DFT results

With r2SCAN+rVV10, we obtain for the reaction [C4H9S]* + Ru(EtCp)2 → EtCp* + [C4H9S]Ru(EtCp) (Ru(EtCp)2 = bis(ethylcyclopentadienyl)ruthenium) at a full inhibitor layer of butanethiol (bound by BuSH + NH2* → C4H9S* + NH3; 3.4 per nm²), less one molecule per cell, on dimerized Si(100)-(2×1) slab bearing one NH2 per dimer along one side of the row and one H per dimer along the other (1.18 nm² cell) (remark: not checked against measurements; a higher saddle may lie on the way; crowded by its periodic images; from a constrained structure, not a true saddle) an energy barrier with respect to the adsorbed state of 3.80 eV.
Calculations on the reaction N-H* + RuCp2 → N-Ru(C5H5)* + CpH (RuCp2 = bis(cyclopentadienyl)ruthenium) on β-Si3N4(0001) with 6.0 Si-H and 6.0 NH per nm² (1.50 nm² cell) with ωB97M-V//r2SCAN+rVV10 (remark: r2SCAN+rVV10 missed its lab check on barriers) yield an energy barrier with respect to the adsorbed state of 3.49 eV and a TS energy relative to separated reactants of 2.74 eV.
With HSE06-D3(BJ)//r2SCAN+rVV10, we obtain for the reaction O-[C4H12NSi]* + MoCl5 → O-MoCl4* + [C4H12NSi]Cl at a full inhibitor layer of bis(dimethylamino)dimethylsilane (bound by SiMe2(NMe2)2 + H* → SiC4H12N* + C2H7N; 2.0 per nm²) on amorphous MoO3 with 4.1 × 10¹⁴ OH/cm² (model of Mo native oxide) (1.46 nm² cell) (remark: not checked against measurements; a structure isn't fully relaxed; one patch of a glass that a learned potential made) an energy barrier with respect to the adsorbed state of 0.77 eV.
Calculations on the reaction BuSH → SBu* + H* (by S-H scission; BuSH = butanethiol) on hydroxylated m-HfO2(-111) (2.3 terminal OH/nm², 2.3 bridging OH/nm²) (1.31 nm² cell) with rev-vdW-DF2//r2SCAN+rVV10 (remark: r2SCAN+rVV10 missed its lab check on barriers) yield an energy barrier with respect to the adsorbed state of 0.10 eV and a TS energy relative to separated reactants of -0.97 eV.
With optB88-vdW//r2SCAN+rVV10, we obtain for the reaction 2 PC8H18O3* → PC8H18O2* + PC8H17O3* + HO* at a full inhibitor layer of octylphosphonic acid (bound by OctPO3H2 → PC8H18O3* + ½ H2; 5.4 per nm²) on bare Cu(111) slab (1.48 nm² cell) (remark: r2SCAN+rVV10 missed its lab check on layers' densities and losses; a lower path may exist; other bonds change too) a reaction barrier of 2.68 eV.
Calculations on the reaction HfCl4 → HfCl3* + Cl* at a full inhibitor layer of pyridine (bound by pyridine → C5H4N* + ½ H2; 5.2 per nm²) on bare TaN(100) (cubic, distorted) (1.54 nm² cell) with optB88-vdW//r2SCAN+rVV10 (remark: not checked against measurements; from a constrained structure, not a true saddle; its electronic state is in doubt; the ideal slab's distortion is peculiar to this cell; the reference layer relaxed to a lower form; the top may be a constrained point on the way into the layer) yield an energy barrier with respect to the adsorbed state of 2.46 eV.
With rev-vdW-DF2//r2SCAN+rVV10, we obtain for the reaction MoCl5 → MoCl4* + Cl* at a full inhibitor layer of butanethiol (bound by BuSH → C4H9S* + H*; 4.4 per nm²) on bare NiSi(010) slab cut from the Pnma cell with b as its shortest edge (1.13 nm² cell) (remark: not checked against measurements; the adsorbed precursor is ionized, so this holds only at about one per cell; the slab has a lower form) an energy barrier with respect to the adsorbed state of 1.66 eV.
Calculations on the reaction RuEt(CO)2* + H2 → RuH(CO)2* + C2H6 on TiN(111), with a full layer of O in the places of the next N, and H on one O in three, carrying the product of O-H* + RuCpEt(CO)2 → O-RuEt(CO)2* + CpH (0.93 nm² cell) with r2SCAN+rVV10 (remark: not checked against measurements; a higher saddle may lie on the way; the precursor's own reaction is doubtful) yield an energy barrier with respect to the adsorbed state of 1.25 eV and a TS energy relative to separated reactants of 1.14 eV.
Calculations on the reaction C3H8N* + H2 → NMe3 + H* at a full inhibitor layer of trimethylamine (bound by NMe3 → C3H8N* + ½ H2; 3.3 per nm²) on bare Mo(110) slab (1.54 nm² cell) with rev-vdW-DF2//r2SCAN+rVV10 (remark: r2SCAN+rVV10 missed its lab check on layers' densities and losses; the saddle may be that of another motion) yield an energy barrier with respect to the adsorbed state of 0.27 eV, a TS energy relative to separated reactants of 0.17 eV and a max ΔE‡ from a minimum on the path of 1.55 eV.
Calculations on the reaction O-H* + WOCl4 → O-WOCl3* + HCl at a full inhibitor layer of aniline (bound by aniline + OH* → C6H6N* + H2O; 4.5 per nm²), less one molecule per cell, on amorphous Al2O3 with 7.2 OH/nm² (1.11 nm² cell) with HSE06-D3(BJ)//r2SCAN+rVV10 (remark: not checked against measurements; from a constrained structure, not a true saddle; its electronic state is in doubt; one patch of a glass that a learned potential made; the slab has a lower form; the true top may be higher) yield an energy barrier with respect to the adsorbed state of 2.01 eV.
Calculations on the reaction Ru(EtCp)2 → Ru(EtCp)* + EtCp* (Ru(EtCp)2 = bis(ethylcyclopentadienyl)ruthenium) on bare Ta(110) slab (1.23 nm² cell) with RPBE//r2SCAN+rVV10 (remark: r2SCAN+rVV10 missed its lab check on barriers; a higher saddle may lie on the way; the adsorbed molecule has a nearly broken bond) yield an energy barrier with respect to the adsorbed state of 0.48 eV.
With ωB97M-V//r2SCAN+rVV10, we obtain for the reaction N-H* + HfCp(NMe2)3 → N-Hf(C5H5)(NMe2)2* + HNMe2 (HfCp(NMe2)3 = (cyclopentadienyl)tris(dimethylamido)hafnium) on (101)-oriented α-cristobalite SiO2 capped with 4.9 NH2 per nm² of surface (1.63 nm² cell) (remark: r2SCAN+rVV10 missed its lab check on barriers; the slab has a lower form; the surface is metastable, as it has a lower form) an energy barrier with respect to the adsorbed state of 0.62 eV and a TS energy relative to separated reactants of -0.36 eV.